DFT results

| crystal | system | theory | remark | result |
|---|---|---|---|---|
| O adatom on Si-precovered tetragonal WSi₂(112) (Si termination plus 14.5 Si adatoms/nm²) | in-plane cell area 1.24 nm² | rev-vdW-DF2 | the surface itself rearranges; the layer rearranges into a lower form than its reference; an adsorbed state may be short-lived; the search may have missed a lower arrangement of the layer | shortest bond from adsorbate O to surface Si 1.68 Å |
| MeOH adsorbed on bare Si(111), with adatoms and rest atoms (2×2) | molecular adsorbate, areal density 0.65 nm⁻² | r2SCAN+rVV10 | - | shortest bond from adsorbate O to surface Si 2.01 Å; largest change in C-O bond length on adsorption 0.043 Å; largest change in O-H bond length on adsorption 0.009 Å; largest change in C-H bond length on adsorption -0.008 Å |